crystal, symmetry, system, theory, remark, specific surface energy [J m-2]
TaTcIrAl(110), F-43m, 8.7 Å film, r²SCAN, -, 2.89
2H-barium nickelate(11-20), P6_3/mmc, 8.4 Å film, MACE-MPA-0+D3(BJ) (machine-learned potential), -, 1.26
ε-FeSi-type nickel monosilicide(001), -, 6.7 Å film, optPBE-vdW, -, 0.92
Sc3Pt2Al, Immm, "(100) surface, 5.3 Å film", PBEsol, -, 1.59
Ca4In2O(001), I4_1/amd, 20.5 Å film, MACE-MPA-0 (machine-learned potential), -, 0.58
BaAg2Al(10-10), R-3m, 7.9 Å film, PBEsol, -, 0.93
cesium copper tribromide(100), I4/mmm, 3.7 Å film, r²SCAN, -, 0.20
Al5As2Sb3(11-20), R3m, 4.2 Å film, LDA, doubtful: it includes the strain energy of another functional's geometry, 0.62
Rh5Pt2(100), I4/mmm, 5.4 Å film, PBEsol, "doubtful: the cells may differ in a second way, such as a distortion that only some of them made, so their differences needn't come from the stated change", 2.52
NiCu2Al(100), I-4m2, 9.1 Å film, r²SCAN, -, 1.92
Hf2Ti2C3N, R-3m, "(11-20) surface, 6.3 Å film", r²SCAN, -, 3.31
Sc4Pd2AuIn, R-3m, "(11-20) surface, 4.7 Å film", HSE06, doubtful: it includes the strain energy of another functional's geometry, 1.14
MgNi4P2, R-3m, "(11-20) surface, 3.8 Å film", r²SCAN, -, 1.47
Cs2BaCd2O4(010), C2/m, 4.0 Å film, HSE06, -, 0.30
Zr2Ti3RuN6, C2/m, "(010) surface, 9.2 Å film", r²SCAN, -, 2.54
Au8Sn(001), I4/mmm, 8.2 Å film, PBEsol, -, 1.03